Computed values

Mn at an interstitial site in rutile titanium dioxide [#136] was studied in HSE06 hybrid DFT (remark: a lower state may be missing; less sure for a partly filled d or f shell; a charge may not be stable; the host's gap is unsure; this method missed its lab check), where its Ec − ε(2+/+) equals 0.18 eV. Within HISS, amorphous InGaZnO4 (quenching rate = 270 K/ps) with one O atom replaced by Cl (averaged across sites) (remark: a learned potential made the glass; not checked against measurements; some of its traps are shallow in r2SCAN, and may ionise in a larger cell) is found to have an Ec − ε(+/-) of -0.21 eV. F_O in amorphous In-Zn oxide (In:Zn = 1:2) (O site originally coordinated by two Zn at 1.96 and 2.03 Å and two In at 2.06 and 2.46 Å) was studied in DD-PBE0 (remark: a learned potential made the glass; not checked against measurements; one site in one model; one of its charges may have a lower form), where its Ec − ε(+/-) equals -0.62 eV. Within HSE06 (relaxed in HSE06), hydrogen interstitial defect in amorphous In-W-Zn oxide of metal composition In:W:Zn = 3:1:2 (structure 3, 155 atoms per cell) (remark: a learned potential made the glass; not checked against measurements; the RPA puts such levels lower in energy) is found to have a (+1/-1) transition level below the conduction band minimum (most stable site for each charge state, hydride only for charge -1) of -0.46 eV and an E_CBM − ε(+1/-1), each charge state in its own ground-state site of -0.09 eV. interstitial H in amorphous In-Sn-Zn oxide (In:Sn:Zn = 1:1:1) (mean over sites) was studied in HSE06 (relaxed in HSE06) (remark: a learned potential made the glass; not checked against measurements; the RPA puts such levels lower in energy; some of its traps are shallow in r2SCAN, and may ionise in a larger cell), where its Ec − ε(+/-) equals -0.86 eV and its +1/-1 defect level depth below the conduction band edge (positive = below EC), after any hop to a lower-energy site in each charge state equals -0.89 eV. Within DD-PBE0, substitutional N at the O site in a-InGaZnO with In:Ga:Zn = 2:1:3 (substituting an O whose pristine bonds were Ga 1.86 Å, Zn 1.95 Å, Ga 1.95 Å) (remark: a learned potential made the glass; not checked against measurements, and a related check on crystals missed; a single hole may be bound too weakly; one site in one model) is found to have a donor ionization energy (+/0) of 0.31 eV and an ε(+/0) − Ev of 2.69 eV. Within HISS, an interstitially incorporated O2 molecule in amorphous gallium-zinc oxide (Ga:Zn molar ratio of 1:2) (void-adjacent site, where it sits as a triplet O2 molecule at charge 0, O–Zn bonds of 2.46 and 2.36 Å) (remark: a learned potential made the glass; not checked against measurements, and a related check on crystals missed; one site in one model) is found to have an Ec − ε(0/2-) of 1.36 eV, an Ec − ε(0/-) of 1.64 eV and an Ec − ε(-/2-) of 1.09 eV. Within HISS, H_i in amorphous SnO2 (structure 6, 156 atoms per cell) (remark: a learned potential made the glass; not checked against measurements) is found to have a (+1/-1) transition level below the conduction band minimum (most stable site for each charge state, hydride only for charge -1) of -0.88 eV and an E_CBM − ε(+1/-1), each charge state in its own ground-state site of -0.27 eV.